{"formula": "one Si atom on free-standing graphene with a divacancy", "xc": "RPBE-D3(0) on r²SCAN+rVV10 geometries", "remark": "r2SCAN+rVV10 missed the one such barrier measured; a trap on the path costs more to leave; only between two bound sites, not for getting free; partly strain, at r2SCAN+rVV10's lattice constant", "sheet-crossing barrier E_b referenced to the landing site [eV]": 0.49}
{"formula": "single Ru atom on unsupported graphene with a six-carbon hole (one ring) functionalized with H, one per rim atom on all 6 rim atoms", "xc": "r²SCAN+rVV10", "remark": "not checked against measurements; a lower path may be missing; an electronic state is unsure; a trap on the path costs more to leave", "out-of-plane migration barrier through the layer from the landing site [eV]": 0.91}
{"formula": "Na adatom on a free-standing 1T-PtS₂ monolayer containing a single top-layer S vacancy", "xc": "rev-vdW-DF2 on r²SCAN+rVV10 geometries", "remark": "not checked against measurements", "activation energy for passing through the sheet from above, starting from the landing site [eV]": 3.23, "E_b(bottom→top) through the sheet, referenced to the landing site [eV]": 3.10}
{"formula": "one Ga atom on a free-standing octahedral (1T) TiS₂ monolayer missing one S atom from the upper face and a nearest S atom from the lower face", "xc": "HSE06+rVV10 on r²SCAN+rVV10 geometries", "remark": "not checked against measurements; the empty opening is metastable; assumes that the spin changes freely", "out-of-plane migration barrier through the layer from the landing site [eV]": 1.59}
{"formula": "one sodium atom on a suspended hexagonal BN single layer containing a double vacancy", "xc": "rev-vdW-DF2 on r²SCAN+rVV10 geometries", "remark": "not checked against measurements; leaving the opening costs more", "out-of-plane migration barrier through the layer from the landing site [eV]": 2.09}
{"formula": "one Sc atom on suspended graphene with a tetravacancy of one C and its three nearest neighbours, mono-H-terminated at all 6 rim atoms", "xc": "r²SCAN+rVV10", "remark": "not checked against measurements; leaving the opening costs more", "out-of-plane migration barrier through the layer from the landing site [eV]": 0.19}
{"formula": "Sc adatom on a free-standing 1T-ZrS₂ monolayer containing a single top-layer S vacancy", "xc": "RPBE on r²SCAN+rVV10 geometries", "remark": "not checked against measurements; may not be converged; a trap on the path costs more to leave", "activation energy for passing through the sheet from above, starting from the landing site [eV]": 1.20, "E_b(bottom→top) through the sheet, referenced to the landing site [eV]": 1.48}
{"formula": "one Mo atom on suspended graphene with a C mono-vacancy under 2% tensile biaxial strain", "xc": "RPBE on r²SCAN+rVV10 geometries", "remark": "not checked against measurements; leaving the opening costs more", "out-of-plane migration barrier through the layer from the landing site [eV]": 3.88}
{"formula": "one Al atom on substrate-free monolayer 1H-WS₂ with a W-centred vacancy including three of its first-shell S atoms (cut from the top face)", "xc": "r²SCAN+rVV10", "remark": "not checked against measurements; leaving the opening costs more", "activation energy for passing through the sheet from above, starting from the landing site [eV]": 1.57, "E_b(bottom→top) through the sheet, referenced to the landing site [eV]": 0.01}
{"formula": "one copper atom on an unsupported, defect-free monolayer of InSe", "xc": "rev-vdW-DF2 on r²SCAN+rVV10 geometries", "remark": "not checked against measurements; may not be converged; a trap on the path costs more to leave", "out-of-plane migration barrier through the layer from the landing site [eV]": 0.29}
{"formula": "one Nb atom on free-standing monolayer 1H-NbS2 with one S vacancy in the upper face", "xc": "rev-vdW-DF2", "remark": "not checked against measurements; a trap on the path costs more to leave", "activation energy for passing through the sheet from above, starting from the landing site [eV]": 1.44, "E_b(bottom→top) through the sheet, referenced to the landing site [eV]": 1.71}
{"formula": "isolated Ti atom on substrate-free 1H-WSe₂ single layer with a through-thickness Se divacancy, one Se atom missing from each face at the same lateral site", "xc": "HSE06+rVV10 on r²SCAN+rVV10 geometries", "remark": "not checked against measurements; leaving the opening costs more", "out-of-plane migration barrier through the layer from the landing site [eV]": 2.27}